First-principles data

Formula  System  Functional  Remark  Φ(θ = 10.7 nm⁻²) [eV]  q_Bader per adsorbate (average, 10.7 nm⁻²) [e]  Φ(θ = 14.9 nm⁻²) [eV]  q_Bader per adsorbate (average, 14.9 nm⁻²) [e]
Ni/NiAl(110) adlayer system with atomic Ni on the mixed Al/Ni termination  slab area 0.94 × 10⁻¹⁴ cm² per cell  rev-vdW-DF2  lies above a mixture of thinner and denser layers in rev-vdW-DF2; the program warned about an electronic state  4.86  -0.43  5.03  -0.38